Computed values

optB88-vdW//rev-vdW-DF2 gives the reaction Rh(hfac)(CO)₂* → Rh(hfac)(CO)* + CO* on Rh(211) precovered with 11.2 B per nm² (1.78 nm² cell, hfac: hexafluoroacetylacetonate) (remark: the same calculation in rev-vdW-DF2 missed its lab check on clean surfaces' barriers) an activation energy from the adsorbed reactant of 0.12 eV and an energy of the activated complex relative to the reactant in the gas phase of -3.14 eV.
RPBE//rev-vdW-DF2 gives the reaction Cu(hfac)(vtms)* → Cu(hfac)* + vtms* on Al-terminated θ-CuAl2(001) precovered with 13.7 H per nm² (1.83 nm² cell, hfac: hexafluoroacetylacetonate, vtms: vinyltrimethylsilane, SiC5H12) (remark: the surface itself rearranges; the layer rearranges into a higher form than its reference, and a lower one may exist; it may split as it lands; the barrier may be far too high, as the path may not begin at the reactant's lowest pose; the saddle has no imaginary mode on a rigid slab; may include a further rebuilding of the surface; further bonds break past the saddle) an activation energy from the adsorbed reactant of 1.93 eV.
rev-vdW-DF2 predicts that the loss of one I atom from adsorbed MoO₂I₂ to the Mo(110) surface, leaving MoO₂I* and I*, at a NH precoverage of 10.7 per nm² (slab area 1.12 × 10⁻¹⁴ cm² per cell) (remark: this method missed its lab check on clean surfaces' barriers; the layer rearranges into a higher form than its reference, and a lower one may exist) has an activation energy from the adsorbed reactant of 1.05 eV, an energy of the activated complex relative to the reactant in the gas phase of -1.95 eV and a transition-state energy relative to that on the clean surface, both referenced to the gas phase of 3.98 eV.
RPBE//rev-vdW-DF2 gives the reaction Ti(CH3)Cp2* → Ti(CH3)(Cp)* + (Cp)* on Si/Ti-terminated C54-TiSi2(131) (axes a < b < c) (remark: an adsorbate's ring lies on the surface, and has nearly left its metal) an activation energy from the adsorbed reactant of 0.08 eV.
r²SCAN+rVV10//rev-vdW-DF2 predicts that the reaction Co(iPr-amd)2* → Co(CH3CH(CH3)NC(CH2)NCH(CH3)CH3)(iPr-amd)* + H* on Si-terminated CoSi2(111) precovered with 16.1 Si per nm² (1.49 nm² cell, iPr-amd: N,N'-diisopropylacetamidinate) (remark: the same calculation in rev-vdW-DF2 missed its lab check on clean surfaces' barriers; may be bound too weakly, as this method favours another spin) has an activation energy from the adsorbed reactant of 1.20 eV and an energy of the activated complex relative to the reactant in the gas phase of -0.08 eV.
r²SCAN+rVV10//rev-vdW-DF2 gives the reaction OH* → H* + O* on Ru/Si-terminated CsCl-type RuSi(110) precovered with 10.3 O per nm² (0.97 nm² cell) (remark: the same calculation in rev-vdW-DF2 missed its lab check on clean surfaces' barriers; the surface itself rearranges; the layer rearranges into a lower form than its reference; the layer has a lower arrangement that the search missed; counts from the reactant's rearranged layer; may include a further rebuilding of the surface; the barrier may be too low, as DFT didn't follow the whole path) an activation energy from the adsorbed reactant of 1.06 eV.
rev-vdW-DF2 gives the elementary step AlH₂* → AlH* + H* on D0₂₃-type ZrAl₃(110) with Al termination (remark: this method missed its lab check) an activation energy from the adsorbed reactant of 0.26 eV.
optB88-vdW//rev-vdW-DF2 gives the reaction Ru(cod)(CO)3* → Ru(cyclo[CCH2CH2CHCHCH2CH2CH])(CO)3* + H* on Ru(0001) precovered with 1.3 cod per nm² (1.59 nm² cell, cod: 1,5-cyclooctadiene) (remark: the same calculation in rev-vdW-DF2 missed its lab check on clean surfaces' barriers; an adsorbed state may be short-lived; only an estimate, as no saddle converged) an activation energy from the adsorbed reactant of 0.76 eV.
r²SCAN+rVV10//rev-vdW-DF2 gives cyclo[C(CH₃)(SiH)CHCHCHCH]* → cyclo[C(CH₃)(Si)CHCHCHCH]* + H* on the Sc/Si-terminated ScSi(010) surface (axes c < a < b) (remark: the same calculation in rev-vdW-DF2 missed its lab check) an activation energy from the adsorbed reactant of 0.47 eV.
rev-vdW-DF2 gives decomposition of adsorbed Ir(CH₂CHCH₂)(CO)₃ to adsorbed Ir(CH₂CHCH₂)(CO)₂ and adsorbed CO on the Ir(100) surface (remark: this method missed its lab check; it probably has a faster way to split) an activation energy from the adsorbed reactant of 0.08 eV and an energy of the activated complex relative to the reactant in the gas phase of -5.03 eV.
optB88-vdW//rev-vdW-DF2 gives Hf(CH₂)(CH₃)(ads) → Hf(CH₃)(ads) + CH₂(ads) on mixed-terminated (Hf/N) HfN(100) (remark: the same calculation in rev-vdW-DF2 missed its lab check) an activation energy from the adsorbed reactant of 1.56 eV.
optB88-vdW//rev-vdW-DF2 gives cleavage of chlorine from surface-bound SiClI₃, with SiI₃ and Cl both staying adsorbed, on Mo₅Si₃(110) terminated by silicon (remark: the same calculation in rev-vdW-DF2 missed its lab check) an activation energy from the adsorbed reactant of 0.59 eV and an energy of the activated complex relative to the reactant in the gas phase of -1.89 eV.
optB88-vdW//rev-vdW-DF2 predicts that the SiH₃Cl* → SiH₃* + Cl* step on Si-terminated NbSi₂(101̄2) at a N(CH₃)₂ precoverage of 3.9 nm⁻² (slab area 1.53 × 10⁻¹⁴ cm² per cell) (remark: the same calculation in rev-vdW-DF2 missed its lab check on clean surfaces' barriers; an adsorbed state may be short-lived; the layer rearranges into a higher form than its reference, and a lower one may exist; only an estimate, as no saddle converged) has an activation energy from the adsorbed reactant of 0.52 eV.
r²SCAN+rVV10//rev-vdW-DF2 predicts that the decomposition of CH₂N* into CH₂* and N* over Ni/Si-terminated NiSi(010) (lattice constants ordered b < a < c) (remark: the same calculation in rev-vdW-DF2 missed its lab check) has an activation energy from the adsorbed reactant of 1.36 eV.
optB88-vdW//rev-vdW-DF2 predicts that the reaction Al(CH₃CH(CH₂)CH₃)3* → Al(CH₃CH(CH₂)CH₃)2* + CH₃CH(CH₂)CH₃* on Al/Sc-terminated Al₃Sc(111) precovered with 6.9 Br per nm² (slab area 2.03 × 10⁻¹⁴ cm² per cell) (remark: the same calculation in rev-vdW-DF2 missed its lab check on clean surfaces' barriers) has an activation energy from the adsorbed reactant of 1.11 eV and an energy of the activated complex relative to the reactant in the gas phase of 0.04 eV.
rev-vdW-DF2 predicts that the dissociation of adsorbed SiFN(CH₃)₂ into adsorbed SiN(CH₃)₂ and adsorbed F on the Si-terminated (021) surface of ZrSi₂ (c < a < b setting) (remark: this method missed its lab check; the barrier may be too low, as DFT didn't follow the whole path) has an activation energy from the adsorbed reactant of 0.49 eV.
rev-vdW-DF2 predicts that PtCl₂(CO)₂* → PtCl(CO)₂* + Cl* on Si-terminated PtSi(011) (b < a < c) with 17.7 Pt nm⁻² preadsorbed (slab area 1.58 × 10⁻¹⁴ cm² per cell) (remark: this method missed its lab check on clean surfaces' barriers; the surface itself rearranges; an adsorbed state may be short-lived) has an activation energy from the adsorbed reactant of 0.20 eV.
optB88-vdW//rev-vdW-DF2 gives the reaction SiH3N(CH3)2* → SiH2N(CH3)2* + H* on Si-terminated TaSi2(10-12) precovered with 15.7 F per nm² (1.53 nm² cell) (remark: the same calculation in rev-vdW-DF2 missed its lab check on clean surfaces' barriers; the surface itself rearranges; the layer rearranges into a lower form than its reference; it may split as it lands; the layer has a lower arrangement that the search missed; the barrier may be too high, as the path starts above the reactants' lowest state; counts from the reactant's rearranged layer; the top may be too high, as its layer is in a higher form than the reactant's; the search may have missed a lower arrangement of the layer; may include a further rebuilding of the surface) an activation energy from the adsorbed reactant of 0.99 eV.
RPBE//rev-vdW-DF2 gives the surface reaction SiF₃CH₃_ads → SiF₂CH₃_ads + F_ads on Ti₅Si₃(0001), Si/Ti termination (remark: the program warned about an electronic state) an activation energy from the adsorbed reactant of 0.01 eV and an energy of the activated complex relative to the reactant in the gas phase of -0.38 eV.
rev-vdW-DF2 gives the reaction Al(acac)I* → AlI* + acac* on Al-terminated NiAl(100) (acac: acetylacetonate) (remark: this method missed its lab check) an activation energy from the adsorbed reactant of 0.89 eV.
optB88-vdW//rev-vdW-DF2 predicts that the reaction TiCl4* → TiCl3* + Cl* on Al-terminated Al3Ti(110) precovered with 17.9 Ti per nm² (1.4 nm² cell) (remark: the same calculation in rev-vdW-DF2 missed its lab check on clean surfaces' barriers; the surface itself rearranges; the program warned about an electronic state; it may split as it lands) has an activation energy from the adsorbed reactant of 0.02 eV.
RPBE//rev-vdW-DF2 predicts that the dissociation of adsorbed CH₃C(C)NCCHN into adsorbed CH₃C(C)NC and HCN on mixed Al/Co-terminated CoAl(110) precovered with 14.3 aluminum atoms per nm² (slab area 0.91 × 10⁻¹⁴ cm² per cell) (remark: an adsorbed state may be short-lived; the barrier may be too high, as the path starts above the reactants' lowest state; the surface itself rearranges; the barrier may be too low, as DFT didn't follow the whole path) has an activation energy from the adsorbed reactant of 1.68 eV.
optB88-vdW//rev-vdW-DF2 predicts that the reaction Si2H6* → SiH3SiH2* + H* on Si-terminated HfSi(210) (axes b < c < a) (remark: the same calculation in rev-vdW-DF2 missed its lab check; an adsorbate has partly split) has an activation energy from the adsorbed reactant of 0.51 eV.
rev-vdW-DF2 predicts that the elementary step CH₃CH₂OH* + * → CH₂CH₂OH* + H* on Pt(111) (remark: this method missed its lab check) has an activation energy from the adsorbed reactant of 0.77 eV and an energy of the activated complex relative to the reactant in the gas phase of 0.09 eV.